Calculations on tetragonal Nb-Ir-Pt compound Nb₃IrPt₂ [P4/mmm] with DFT-HSE06 yield a computed electronic band gap of 0.0 eV. With DFT-PBEsol, we obtain for Ta substituting for W (site 1 of 2) in Sr3WO6 [R-3] (1 in 4) a total spin magnetic moment of the cell of 1 μ_B and a maximum spin magnetic moment on a single atom of 0.079 μ_B. Calculations on hexagonal Y-Sc-Al compound YSc₂Al₆(101̄0) surface [P6/mmm] (film thickness 6.7 Å) with r2SCAN+SOC yield a work function Φ of 4.4 eV. With r2SCAN+SOC, we obtain for Cd at the Ga position (next to 4 P) in rhombohedral In₅Ga₂P₆As [R3m] (1 in every 6 substituted) a computed largest E_g near the Fermi energy of 0.486 eV and a computed energy gap between occupied and unoccupied states of 0.000 eV. With DFT-PBEsol, we obtain for tetragonal Rh-Cu compound Rh₅Cu(110) surface [P4/mmm] (film thickness 5.7 Å) a surface energy σ of 2.7 J m⁻². Calculations on cubic Ca₂NiO₄ (calcium nickel oxide) [Fd3̄m] with DFT-PBEsol yield an arithmetic mean of the Voigt and Reuss shear moduli of 49.79 GPa, a Hill-averaged Young's modulus of 131.1 GPa, a stiffness matrix element C11 of 208.1 GPa, a stiffness matrix element C12 of 74.89 GPa, a stiffness matrix element C44 of 40.93 GPa and a maximum spin magnetic moment on a single atom of 1.954 μ_B. With DFT-PBEsol, we obtain for tetragonal Pt-Cu-Ga compound PtCuGa₄ [P4/mmm] an enthalpy of formation of -0.3 eV per atom. Calculations on orthorhombic La₃Pt₂NiZnSn₂(010) surface [Amm2] (film thickness 19.4 Å) with HSEsol yield a computed electronic band gap of 0.0 eV. With AM05, we obtain for a neutral P monovacancy (site 2 of 3) in tetragonal GaAl₅P₆ (gallium aluminum phosphide) [P4̄m2] (supercell size: 48 atoms) a maximum spin magnetic moment on a single atom of 0.153 μ_B. With DFT-PBEsol, we obtain for Ge at the Sn position in rhombohedral ZnIn₂SnO₆ (zinc indium tin oxide) [R3] (1 in every 7 substituted) a substitutional energy of 0.0 eV. With TM, we obtain for tetragonal Ta-V-W-Mo compound TaVW₄Mo₂ [P4̄m2] a near-Fermi-level density of states (DOS, window half-width ≈ 0.4 eV) of 0.455 states/eV per atom. With DFT (LDA), we obtain for a neutral S monovacancy (site 1 of 6) in trigonal NbWS₃Se [P3m1] (pure-element reservoirs, 48-atom supercell) (remark: doubtful: it includes the strain energy of another functional's geometry) a defect formation energy of 4.3 eV. Calculations on monoclinic ZrTe₃ (zirconium tritelluride) [P2₁/m] with vdW-DF2 yield a near-Fermi-level density of states (DOS, window half-width ≈ 0.4 eV) of 0.303 states/eV per atom. With r2SCAN+rVV10, we obtain for Mn at the Si position in orthorhombic zinc silicon nitride [Pna2₁] (1 in every 8 substituted) a total spin magnetic moment of the cell of 3 μ_B and a maximum spin magnetic moment on a single atom of 2.508 μ_B. Calculations on tetragonal Sc-Au-Ag compound ScAuAg(100) surface [P4/nmm] (film thickness 5.3 Å) with optB88-vdW yield a work function Φ of 4.1 eV. With r2SCAN+D3(BJ), we obtain for TaNbW4 [P-3m1] an enthalpy of formation of -0.1 eV per atom. With r2SCAN+SOC, we obtain for Zn at the Mg position in tetragonal Mg-Zr-In compound MgZr₂In [P4/mmm] (1 in every 8 substituted) a near-Fermi-level density of states (DOS, window half-width ≈ 0.4 eV) of 0.772 states/eV per atom. Calculations on hexagonal ordered Ba₀.₅Ca₀.₅S(112̄0) surface [P6₃/mmc] (film thickness 8.3 Å) with DFT (LDA) yield a CBM depth below vacuum of 1.6 eV. With DFT-PBEsol, we obtain for MgBeSn2As4 [I-4] an effective mass of electrons of 0.05 mₑ. Calculations on Re at the Y position in monoclinic yttrium niobate (1 in every 8 substituted) with DFT-r2SCAN yield a total spin magnetic moment of the cell of 2 μ_B. Calculations on a slab cut parallel to the (100) plane of BiAlO₃ (bismuth aluminum oxide) (≈8-Å-thick layer with the outermost Bi substituted by Sc, indices in the ordered crystal's lattice basis) with DFT-HSE06 yield a CBM depth below vacuum of 2.8 eV. With HLE16, we obtain for orthorhombic ordered Cd₀.₂Hg₀.₆Zn₀.₂Te(100) surface [Imm2] (film thickness 4.5 Å) an E_vac − E_VBM of 6.5 eV. With DFT-HSE06, we obtain for tetragonal Nb-Mn compound Nb₈Mn(100) surface [I4/mmm] (film thickness 4.8 Å) a computed electronic band gap of 0.0 eV. Calculations on a neutral Nb monovacancy (3-fold site) in rhombohedral Zr₂Nb₂C₃ (zirconium niobium carbide) [R3m] (supercell size: 28 atoms) with DFT-r2SCAN yield a near-Fermi-level density of states (DOS, window half-width ≈ 0.4 eV) of 0.405 states/eV per atom. Calculations on Zn at the Al position (site 2 of 2) in monoclinic MgAl₄O₇ (magnesium aluminum oxide) [C2/c] (1 in every 16 substituted) with DFT-HSE06 yield a computed largest E_g near the Fermi energy of 4.763 eV, a computed energy gap between occupied and unoccupied states of 0.734 eV, a total spin magnetic moment of the cell of 1 μ_B and a maximum spin magnetic moment on a single atom of 0.416 μ_B. Calculations on monoclinic ThPo₂Br₂(001) surface [C2/m] (film thickness 6.7 Å) with BEEF-vdW yield a CBM depth below vacuum of 4.4 eV. With DFT (LDA), we obtain for a two-dimensional crystal of hexagonal AlSe (aluminum monoselenide) [P6₃mc] (1 monolayer) a cleaving energy of 0.1 J m⁻². Calculations on the (100) surface of Ge2Si [P2/m] (10.3 Å film, hydrogen-capped) with vdW-DF3-opt2 (remark: doubtful: it includes the strain energy of another functional's geometry) yield a surface energy referenced to the bulk and molecular H₂ of 0.529 J m⁻². With DFT-HSE06, we obtain for N at the As position in chalcopyrite cadmium germanium arsenide (1 in every 16 substituted) a substitutional energy of 1.5 eV. Calculations on YCu2AlGa [Fmm2] with MS0 yield a near-Fermi-level density of states (DOS, window half-width ≈ 0.4 eV) of 0.449 states/eV per atom. With vdW-DF3-opt1, we obtain for Ru4Rh5 [I4/mmm] a computed electronic band gap of 0.0 eV. Calculations on Ti2PdZn [F-43m] with r2SCAN+D3(BJ) yield a near-Fermi-level density of states (DOS, window half-width ≈ 0.4 eV) of 0.741 states/eV per atom, a spin polarisation near the Fermi level of 56.77 % and a maximum spin magnetic moment on a single atom of 1.244 μ_B.